{"formula": "Zr3IrPdAuZn3", "sg": "P-6, No. 174", "xc": "r2SCAN", "mean Bader charge (Zr) [e]": 1.67, "mean Bader charge (Ir) [e]": -2.07, "mean Bader charge (Pd) [e]": -1.48, "mean Bader charge (Au) [e]": -1.31, "mean Bader charge (Zn) [e]": -0.05}
{"formula": "Ni3VTe2Se2", "sg": "Cmm2, No. 35", "xc": "r2SCAN", "mean Bader charge (Ni) [e]": 0.19, "mean Bader charge (V) [e]": 1.21, "mean Bader charge (Te) [e]": -0.27, "mean Bader charge (Se) [e]": -0.61}
{"formula": "CsRbCa2Sb2 (cesium rubidium calcium antimonide)", "sg": "P4mm, No. 99", "xc": "r2SCAN+rVV10", "mean Bader charge (Cs) [e]": 0.68, "mean Bader charge (Rb) [e]": 0.75, "mean Bader charge (Ca) [e]": 1.37, "mean Bader charge (Sb) [e]": -2.08}
{"formula": "AuSO4", "sg": "C2/c", "xc": "r2SCAN", "mean Bader charge (Au) [e]": 1.11, "mean Bader charge (S) [e]": 4.04, "mean Bader charge (O) [e]": -1.29}
{"formula": "HfIr6Al5", "sg": "Immm", "xc": "r2SCAN", "mean Bader charge (Hf) [e]": 1.83, "mean Bader charge (Ir) [e]": -2.15, "mean Bader charge (Al) [e]": 2.21}
{"formula": "LaAgBr4", "sg": "C2/m", "xc": "r2SCAN+rVV10", "mean Bader charge (Ag) [e]": 0.51, "mean Bader charge (La) [e]": 2.00, "mean Bader charge (Br) [e]": -0.63}
{"formula": "ZrCu3Zn2 intermetallic", "sg": "P63/mmc, No. 194", "xc": "r2SCAN", "mean Bader charge (Zr) [e]": 1.61, "mean Bader charge (Cu) [e]": -0.52, "mean Bader charge (Zn) [e]": -0.02}
{"formula": "CaLaPt4Sn2", "sg": "P-6m2", "xc": "r2SCAN", "mean Bader charge (Ca) [e]": 1.42, "mean Bader charge (La) [e]": 1.66, "mean Bader charge (Pt) [e]": -1.08, "mean Bader charge (Sn) [e]": 0.62}
{"formula": "Cs2LiGa3F12 (cesium lithium gallium fluoride)", "sg": "R-3m, No. 166", "xc": "r2SCAN", "mean Bader charge (Cs) [e]": 0.95, "mean Bader charge (Li) [e]": 0.93, "mean Bader charge (Ga) [e]": 2.21, "mean Bader charge (F) [e]": -0.79}
{"formula": "MgTi intermetallic", "sg": "Pmmn, No. 59", "xc": "r2SCAN", "mean Bader charge (Ti) [e]": -0.71}
{"formula": "CaAg2SnSe4 (calcium silver tin selenide)", "sg": "Imma, No. 74", "xc": "r2SCAN", "mean Bader charge (Ag) [e]": 0.43, "mean Bader charge (Ca) [e]": 1.47, "mean Bader charge (Sn) [e]": 1.23, "mean Bader charge (Se) [e]": -0.89}
{"formula": "Ca3MgAu2", "sg": "Immm", "xc": "r2SCAN", "mean Bader charge (Ca) [e]": 1.32, "mean Bader charge (Mg) [e]": 0.48, "mean Bader charge (Au) [e]": -2.22}
{"formula": "L10 manganese aluminum", "xc": "r2SCAN", "mean Bader charge (Mn) [e]": -0.50, "mean Bader charge (Al) [e]": 0.50}
{"formula": "Sc5Te2 (scandium telluride)", "sg": "Cmcm, No. 63", "xc": "r2SCAN", "mean Bader charge (Sc) [e]": 0.83, "mean Bader charge (Te) [e]": -1.95}
{"formula": "ScZr5 intermetallic", "sg": "P-62m, No. 189", "xc": "r2SCAN", "mean Bader charge (Sc) [e]": 1.17, "mean Bader charge (Zr) [e]": -0.22}
{"formula": "Li5PS4Cl2", "sg": "Amm2", "xc": "r2SCAN", "mean Bader charge (Li) [e]": 0.90, "mean Bader charge (P) [e]": 1.55, "mean Bader charge (S) [e]": -1.06, "mean Bader charge (Cl) [e]": -0.92}
{"formula": "Mg5SnBr12 (magnesium tin bromide)", "sg": "C2/m, No. 12", "xc": "r2SCAN+rVV10", "mean Bader charge (Mg) [e]": 1.71, "mean Bader charge (Sn) [e]": 1.17, "mean Bader charge (Br) [e]": -0.81}
{"formula": "TaSiSe", "sg": "P4/nmm, No. 129", "xc": "r2SCAN+rVV10", "mean Bader charge (Ta) [e]": 1.34, "mean Bader charge (Si) [e]": -0.44, "mean Bader charge (Se) [e]": -0.90}
{"formula": "SrPtSn2 intermetallic", "sg": "P21/m, No. 11", "xc": "r2SCAN", "mean Bader charge (Sr) [e]": 1.42, "mean Bader charge (Pt) [e]": -1.45, "mean Bader charge (Sn) [e]": 0.01}
{"formula": "YCuZn3 intermetallic", "sg": "Cmcm, No. 63", "xc": "r2SCAN", "mean Bader charge (Y) [e]": 1.73, "mean Bader charge (Cu) [e]": -0.77, "mean Bader charge (Zn) [e]": -0.32}
{"formula": "Zn4Ga5Al2", "sg": "Immm", "xc": "r2SCAN", "mean Bader charge (Zn) [e]": 0.03, "mean Bader charge (Ga) [e]": -0.37, "mean Bader charge (Al) [e]": 0.86}
{"formula": "Bi2Ge3S6", "sg": "R3m, No. 160", "xc": "r2SCAN+rVV10", "mean Bader charge (Bi) [e]": 1.21, "mean Bader charge (Ge) [e]": 0.85, "mean Bader charge (S) [e]": -0.83}
{"formula": "Sc2Rh4ZnAl intermetallic", "sg": "P4/mmm, No. 123", "xc": "r2SCAN", "mean Bader charge (Sc) [e]": 1.59, "mean Bader charge (Rh) [e]": -1.27, "mean Bader charge (Zn) [e]": 0.24, "mean Bader charge (Al) [e]": 1.67}
{"formula": "TiMnFeGa", "sg": "F-43m", "xc": "r2SCAN", "mean Bader charge (Ti) [e]": 1.09, "mean Bader charge (Mn) [e]": -0.09, "mean Bader charge (Fe) [e]": -0.51, "mean Bader charge (Ga) [e]": -0.49}